First-principles data

nevskite (BiSe) (space group P-3m1), +4.5% shear strain between [11-20] and [0001]
functional: LDA
ΔE vs. the undeformed cell: 6.157 meV atom⁻¹
σ_shear: 1.532 GPa

AlB5N6 (space group P3m1, No. 156), -2.4% biaxial strain in the (10-10) plane
functional: GFN1-xTB (tight binding)
ΔE vs. the undeformed cell: 19.52 meV atom⁻¹
average in-plane stress (tensile positive): -20.16 GPa

Cs2NaCoC6N6 (space group Fm-3m, No. 225), +2.4% biaxial strain in the (001) plane
functional: r2SCAN
ΔE vs. the undeformed cell: 3.554 meV atom⁻¹
average in-plane stress (tensile positive): 1.282 GPa

face-centered cubic Ar, +0.8% biaxial strain in the (111) plane
functional: PET-OMat-S+D3(BJ) (machine-learned potential)
ΔE vs. the undeformed cell: 0.031 meV atom⁻¹
average in-plane stress (tensile positive): 0.036 GPa

Nb4W2Mo3 (space group P-3m1, No. 164), -1% biaxial strain in the (0001) plane
functional: PET-OMat-S (machine-learned potential)
ΔE vs. the undeformed cell: 2.751 meV atom⁻¹
average in-plane stress (tensile positive): -2.608 GPa

RuCo2Ni2Si10 (space group R3m, No. 160), -2.4% biaxial strain in the (0001) plane
functional: MACE-MPA-0 (machine-learned potential)
ΔE vs. the undeformed cell: 11.80 meV atom⁻¹
average in-plane stress (tensile positive): -5.802 GPa

BaAgBi (space group P63/mmc, No. 194), +1.5% biaxial strain in the (11-20) plane
functional: MACE-MPA-0 (machine-learned potential)
ΔE vs. the undeformed cell: 2.526 meV atom⁻¹
average in-plane stress (tensile positive): 0.779 GPa

Fe3Al (space group I4/mmm), -3% biaxial strain in the (001) plane, other dimensions held
functional: PBEsol
remark: doubtful
ΔE vs. the undeformed cell: 26.28 meV atom⁻¹

Ag5Al4 (space group Immm, No. 71), +1.2% biaxial strain in the (010) plane
functional: PET-OMAD-S (machine-learned potential)
ΔE vs. the undeformed cell: 1.456 meV atom⁻¹
average in-plane stress (tensile positive): 1.161 GPa

InGa2TeSe2 (space group P3m1, No. 156), +2% biaxial strain in the (0001) plane
functional: r2SCAN+D3(BJ)
ΔE vs. the undeformed cell: 6.259 meV atom⁻¹
average in-plane stress (tensile positive): 1.785 GPa

HfSSe (space group P63mc, No. 186), +0.75% uniaxial strain along [1-100]
functional: LDA
ΔE vs. the undeformed cell: 0.414 meV atom⁻¹
applied uniaxial stress (σ > 0 for tension): 0.967 GPa

YScCu2O4 (space group P-3m1, No. 164), -2.4% biaxial strain in the (0001) plane
functional: SevenNet-l3i5 (machine-learned potential)
ΔE vs. the undeformed cell: 8.845 meV atom⁻¹
average in-plane stress (tensile positive): -4.239 GPa

CdSc2Zr (space group P4/mmm), +1.5% biaxial strain in the (001) plane
functional: N12
remark: doubtful
ΔE vs. the undeformed cell: 1.805 meV atom⁻¹

NaBeAs (space group P63/mmc, No. 194), +1% biaxial strain in the (10-10) plane
functional: PBEsol
ΔE vs. the undeformed cell: 0.939 meV atom⁻¹
average in-plane stress (tensile positive): 1.058 GPa

Cs4CdSc2Cl12 (space group R-3m, No. 166), +3.38% shear strain between [11-20] and [1-100]
functional: PET-MAD-S 1.6 (machine-learned potential)
ΔE vs. the undeformed cell: 1.432 meV atom⁻¹
σ_shear: 0.445 GPa

YSc2Al2N5 (space group R3m), -3% biaxial strain in the (0001) plane, other dimensions held
functional: r2SCAN
ΔE vs. the undeformed cell: 35.86 meV atom⁻¹
average in-plane stress (tensile positive): -18.50 GPa